First-principles data

Calculations on As_Si (next to 2 Ge and 2 Sn) in ordered Sn0.375Ge0.375Si0.25 (Pmm2) (on 1 of 8 sublattice sites) with vdW-DF-cx (remark: doubtful) yield a ΔE_sub of -0.02 eV.
With HSE, we obtain for neutral Va_Sb in Ni4Sb2Y (P42/mnm) (28-atom supercell, referenced to the pure elements) (remark: doubtful: it includes the strain energy of another functional's geometry) an E_form of 2.53 eV.
With r2SCANh, we obtain for Ga_Si (site 1 of 2) in MgO4SiZn (Cm) (on 1 of 4 sublattice sites) a theoretical largest spacing between adjacent energy levels near the Fermi level of 2.033 eV, a theoretical gap between the highest occupied and lowest unoccupied levels of 1.224 eV, a total spin moment per cell of 1 Bohr magnetons and a max. atomic spin moment m_s of 0.715 Bohr magnetons.
Calculations on neutral N_i in InPt6Ti (P4/mmm) (32-atom supercell, referenced to the pure elements) with MACE-MPA-0 (machine-learned potential) yield an E_form of 2.12 eV.
With PBEsol+DMFT, we obtain for Co6CrGe3Mn2 (C2/m) a largest long-lived d-shell local moment in the paramagnetic state of 3.382 Bohr magnetons and a max. instantaneous d moment of 3.565 Bohr magnetons.
Calculations on CoCuAl12 (Cmmm) with r²SCAN yield a N(E) within ~0.4 eV of E_F of 0.363 states/eV per atom and an energy of mixing ΔE_mix (reference states: CuAl6 and CoAl6, both in space group I4/mmm) of 7.833 meV/atom.
Calculations on Hf2Ir2La (100) (I4/mmm) (6.7 Å thin film) with HSE (remark: doubtful: it includes the strain energy of another functional's geometry) yield a surface energy γ of 1.70 J/m2.
With LDA, we obtain for Ga substituting for Al in TiMo2Al (F-43m) (1 in 16) a N(E) within ~0.4 eV of E_F of 0.917 states/eV per atom.
Calculations on neutral Va_S in C2InSZr4 (P-6m2) (supercell of 32 atoms) with GGA-PBEsol yield a N(E) within ~0.4 eV of E_F of 0.312 states/eV per atom.
Calculations on AsNV2 (P63/mmc) with LDA yield a N(E) within ~0.4 eV of E_F of 0.785 states/eV per atom.
When AlAs (F-43m) is measured, the ionisation energy is 6 eV. Calculations on zinc-blende aluminum arsenide (110) (F-43m) (12.1 Å thin film) with r²SCAN yield an IP of 5.62 eV.
With MACE-MPA-0 (machine-learned potential), we obtain for neutral Y_Hf in HfMgO6Y2 (R3) (40-atom supercell, referenced to the pure elements) an E_form of 2.42 eV.
With GGA-PBEsol, we obtain for neutral Hg_Zn (site 2 of 5) in ordered Hg0.375Zn0.625S0.5Se0.5 (Pm) (32-atom supercell, referenced to the pure elements) an E_form of 1.18 eV.
Calculations on Au2InSb (110) (P4/mmm) (11.2 Å thin film) with HSE yield a N(E) within ~0.2 eV of E_F of 0.345 states/eV per atom.
With HSE, we obtain for O_C (site 1 of 2) in C3Nb2Ta (C2/m) (on 1 of 18 sublattice sites) a N(E) within ~0.4 eV of E_F of 0.268 states/eV per atom.
With GGA-PBEsol, we obtain for a (110)-oriented slab of GaMnNi3 (thickness: approx. 8 Å, indexing: ordered cell, substitution: Pd for outermost Ni) a N(E) within ~0.2 eV of E_F of 0.807 states/eV per atom, a spin polarisation of the electronic states near the Fermi level of -6.87 % and a max. atomic spin moment m_s of 3.495 Bohr magnetons.
Calculations on Ti4PdCo (P2/m) with OFR2 yield a theoretical bandgap of 0.00 eV.
Calculations on Ni6PtZn2 (100) (C2/m) (3.8 Å thin film) with GGA-PBEsol yield a work function Φ of 4.46 eV.
With GGA-PBEsol, we obtain for Bi5GePt3 (P31m) (remark: without LO-TO splitting) a maximum zone-center phonon frequency (no LO-TO splitting) of 218 1/cm.
Calculations on AlLa6Sb2 (10-10) (P-62m) (7.3 Å thin film) with r2SCAN+D3(BJ) yield a N(E) within ~0.2 eV of E_F of 1.614 states/eV per atom.
With GGA-PBEsol, we obtain for Au2Gd2Sn (P4/mbm) a N(E) within ~0.2 eV of E_F of 0.608 states/eV per atom, a spin polarisation of the electronic states near the Fermi level of -23.06 % and a max. atomic spin moment m_s of 6.964 Bohr magnetons.
With HSE06+D3(BJ), we obtain for a sheet of HfSn4S9Se (Cm) (1 layer) a theoretical bandgap of 1.42 eV.
Calculations on the (001) surface of Sr2LaF8 (Immm) (18.2 Å film) with HSE (remark: doubtful: it includes the strain energy of another functional's geometry) yield a surface energy γ of 0.61 J/m2.
Calculations on ordered In0.2Al0.8P0.6Sb0.4 (R3m) with HSE yield a theoretical bandgap of 1.16 eV.